Calculated properties

formula  space group  case  theory  remark  result
V5MnO12  C2, monoclinic  -  r2SCAN+U  -  average net Bader charge per Mn atom 1.66 e; average net Bader charge per V atom 2.20 e; average net Bader charge per O atom -1.06 e
Pt4Ge3Si  Pm, monoclinic  -  r2SCAN  -  real part of the dielectric function at 633 nm 8.0; imaginary part of the dielectric function at 633 nm 18
SnGaBrCl4  C2/m, monoclinic  Sn-119 Mossbauer data  r2SCAN+rVV10  -  Sn Mössbauer shift δ (w.r.t. CaSnO3 or SnO2) 4.06 mm/s; tin quadrupole splitting Δ 1.16 mm/s; main component V_zz of the EFG tensor at Sn -12.8 ×10²¹ V/m²; EFG asymmetry (Sn) 0.76
Pd3Y4Ge  Pmm2, orthorhombic  -  r2SCAN  -  unscreened intraband plasma energy 3.32 eV; lowest principal unscreened plasma frequency 1.88 eV; ħω of the lowest plasmon 12.62 eV; −ε′/ε″ (633 nm) 0.22; total solar absorptance of an opaque surface 45 %; T_vis of a 10 nm film 33 %
NpUTl2S6  P21/c, monoclinic  -  r2SCAN+rVV10  -  main component V_zz of the EFG tensor at Tl -4.63 ×10²¹ V/m²; EFG asymmetry (Tl) 0.82
Mg2Co3O8  P63mc  -  r2SCAN+U  -  valence band edge splitting ΔE_v between spin channels 0.24 eV; spin splitting between the conduction band edges 0.47 eV
InNdBa2S5  Cmc21, orthorhombic  -  HSE06  4f levels left out  calculated E_g (direct) 2.57 eV
Cu2Pd8V  C2/m, monoclinic  -  r2SCAN  -  mean atoms-in-molecules (AIM) basin volume for V 9.8 Å^3; mean atoms-in-molecules (AIM) basin volume for Pd 15.4 Å^3; mean atoms-in-molecules (AIM) basin volume for Cu 11.4 Å^3
Ag2La4N  C2/m, monoclinic  -  r2SCAN  -  stiffness coefficient c11 62.7 GPa; stiffness coefficient c12 44.6 GPa; stiffness coefficient c13 46.0 GPa; stiffness coefficient c22 68.7 GPa; stiffness coefficient c23 44.5 GPa; stiffness coefficient c33 88.7 GPa
In2AuBaSi  I4mm, tetragonal  -  r2SCAN  -  stiffness coefficient c11 81.2 GPa; stiffness coefficient c12 46.9 GPa; stiffness coefficient c13 45.5 GPa; stiffness coefficient c33 97.6 GPa; stiffness coefficient c44 36.6 GPa; stiffness coefficient c66 34.2 GPa
GaScY2  P4/mmm, tetragonal  -  r2SCAN  -  total magnetic moment per atom 0.00 μ_B/atom
SnAg2CaSe4  I222, orthorhombic  -  r2SCAN+rVV10  -  band center ε_4p − E_VBM of occupied Se states -3.58 eV
GaInAg  Pmmm, orthorhombic  -  r2SCAN  -  imaginary part of the interband dielectric function at 0.5 eV 50; imaginary part of the interband dielectric function at 0.75 eV 65; imaginary part of the interband dielectric function at 1 eV 57; imaginary part of the interband dielectric function at 1.25 eV 43; imaginary part of the interband dielectric function at 1.5 eV 30; imaginary part of the interband dielectric function at 2 eV 28
NpLiClF4  C2/m, monoclinic  -  r2SCAN+U  -  E_form -3.40 eV/atom
Cs2(SeH)I  P21/m  -  r2SCAN+rVV10  -  main component V_zz of the EFG tensor at I 3.27 ×10²¹ V/m²; EFG asymmetry (I) 0.00; size of the I NMR quadrupolar coupling C_Q 54.3 MHz; frequency of the uppermost I NQR line 16.3 MHz
Sc6Y2O  I4/mmm, tetragonal  -  r2SCAN  -  intraband plasma frequency 1.58 eV; √⟨v_F²⟩ 1.39 ×10⁵ m/s; ρ_0λ product 29.6 ×10⁻¹⁶ Ω m²; ω_p,min 1.35 eV; maximum plasma frequency 1.69 eV; resistivity–mean free path product along the best axis 26.1 ×10⁻¹⁶ Ω m²
UHICl  R3m, rhombohedral  -  r2SCAN+rVV10  -  E_form -1.37 eV/atom
SnCrRh2  I4/mmm, tetragonal  -  r2SCAN  -  worst-axis resistivity scaling figure of merit ρ_0 × λ 27.8 ×10⁻¹⁶ Ω m²
Th3Ge2  P4/mbm, tetragonal  -  r2SCAN  -  imaginary part of the interband dielectric function at 0.5 eV 69; imaginary part of the interband dielectric function at 0.75 eV 58; imaginary part of the interband dielectric function at 1 eV 39; imaginary part of the interband dielectric function at 1.25 eV 39; imaginary part of the interband dielectric function at 1.5 eV 36; imaginary part of the interband dielectric function at 2 eV 26
AgZr2Sc  Cm, monoclinic  -  r2SCAN  -  3d orbital population per Sc atom (occupied states) 1.8; centre of gravity of the occupied Sc 3d states with respect to the Fermi energy -1.18 eV; 4d orbital population per Zr atom (occupied states) 3.2; centre of gravity of the occupied Zr 4d states with respect to the Fermi energy -1.19 eV; 4d orbital population per Ag atom (occupied states) 9.7; centre of gravity of the occupied Ag 4d states with respect to the Fermi energy -5.26 eV
InAgCa2  Pmma, orthorhombic  -  r2SCAN  -  bulk modulus B 39 GPa
YZr2InN  P4/mmm  -  r2SCAN  -  C_abs/V of a small sphere in water (400–700 nm) 13 μm²/μm³; C_abs/V of a small sphere in water (700–1350 nm) 5.1 μm²/μm³
La6Sb2AsSe3  C2/m, monoclinic  -  r2SCAN+rVV10  -  stiffness coefficient c11 153 GPa; stiffness coefficient c12 22.3 GPa; stiffness coefficient c13 25.5 GPa; stiffness coefficient c22 116 GPa; stiffness coefficient c23 65.9 GPa; stiffness coefficient c33 110 GPa
La2RuAgGa  P21/m  -  r2SCAN  -  imaginary part of the interband dielectric function at 3 eV 13; imaginary part of the interband dielectric function at 5 eV 6.3
C20H17O2P  Cc, monoclinic  -  r2SCAN+rVV10 shifted to the HSE06 gap  -  photon energy at which the direct absorption coefficient reaches 1 μm⁻¹ 4.53 eV; calculated energy difference ΔE (absorption onset minus band gap) 0.24 eV; photon energy at which the direct absorption coefficient reaches 10 μm⁻¹ 4.60 eV; direct absorption coefficient at 589 nm 0.00 per μm; ideal solar cell efficiency for a 0.5 μm thick absorber with direct absorption only 0.0 %
Au4RhBa8  R-3m, rhombohedral  -  r2SCAN  -  total magnetic moment per atom 0.06 μ_B/atom
PdTe2  C2/m, monoclinic  -  r2SCAN+rVV10  -  C_abs/V of a small sphere in water (400–700 nm) 18 μm²/μm³; C_abs/V of a small sphere in water (700–1350 nm) 4.5 μm²/μm³
Ba8InGa2  Imm2  -  r2SCAN  -  mean atomic volume 44.4 Å³ per atom
InLaBr4  R-3m, rhombohedral  -  r2SCAN+rVV10  -  La–Br nearest-neighbor distance 2.92 angstrom; In–Br nearest-neighbor distance 3.33 angstrom
CuSr2SbS5  Cmc21, orthorhombic  -  r2SCAN + spin-orbit coupling  -  magnitude of the valence-band spin splitting 0.00 meV; conduction-band spin splitting Δ_c 20 meV
MgAlB4  Immm  -  r2SCAN  -  E_form -0.15 eV/atom
RuFe3Hf4  P4/mmm, tetragonal  -  r2SCAN  -  bulk modulus B 170 GPa